Calculated properties

| Formula | Space group | Method | Bulk modulus B0 [GPa] |
|---|---|---|---|
| VCo₄Al₅ | P4/mmm, No. 123 | PBEsol | 182 |